Computed values

In experiments on ZrC (Fm-3m), the mean surface energy is 0.9 J/m².
Task: estimate the PBE result for the (110) surface of rock-salt ZrC in Fm-3m (9.9 Å film) (remark: doubtful: it includes the strain energy of another functional's geometry).
Answer: surface energy γ 3.26 J m-2

When InAs (F-43m) is measured, the surface energy is 0.43 J/m² (single crystal, (110) face, indentation).
Q: What does MACE-MPA-0 (machine-learned potential) give for the (001) surface of rock-salt InAs in Fm-3m (8.6 Å film)?
A: The surface energy γ is 0.31 J m-2.

Task: estimate the PET-OMat-S (machine-learned potential) result for the (11-20) surface of wurtzite indium antimonide (4.7 Å slab).
Answer: surface energy γ 0.29 J m-2

Q: What does r2SCAN give for the (010) surface of HgPb2Sn in No. 8 (3.4 Å slab) (remark: doubtful: it includes the strain energy of another functional's geometry)?
A: The surface energy γ is 0.36 J m-2.

Q: What does PET-OMAD-S+D3(BJ) (machine-learned potential) give for the (110) surface of cubic aluminum nitride in No. 216 (4.7 Å slab)?
A: The surface energy γ is 2.89 J m-2.

In the lab, CaF2 (fluorite, Fm-3m) shows a surface energy of 0.45 J/m² (controlled cleavage).
Q: What does LDA give for the (110) surface of cubic calcium fluoride (9.4 Å slab)?
A: The surface energy γ is 0.82 J m-2.

Q: What does PBEsol give for the (100) surface of SrCa5 in No. 12 (9.7 Å slab) (remark: doubtful: it includes the strain energy of another functional's geometry)?
A: The surface energy γ is 0.58 J m-2.

Task: estimate the MACE-MPA-0 (machine-learned potential) result for the (001) surface of FeB-type YNi (5.4 Å slab).
Answer: surface energy γ 1.14 J m-2

Measurements on Nb (Im-3m) find a mean surface energy of 2.21 J/m² (at melting point, in vacuum, zero creep).
Q: What does LDA give for the (001) surface of Nb in Im-3m (19.6 Å film)?
A: The surface energy γ is 2.73 J m-2.

Q: What does LDA give for the (11-20) surface of MoP in P-6m2 (6.4 Å film) (remark: doubtful: it includes the strain energy of another functional's geometry)?
A: The surface energy γ is 2.75 J m-2.

Task: estimate the PBEsol result for the (010) surface of Au2O3 in Fdd2 (13.0 Å film) (remark: doubtful: it includes the strain energy of another functional's geometry).
Answer: surface energy γ 1.51 J m-2

Task: estimate the MACE-MPA-0 (machine-learned potential) result for the (010) surface of Sc2TaNbO8 in No. 65 (3.5 Å slab).
Answer: surface energy γ 0.89 J m-2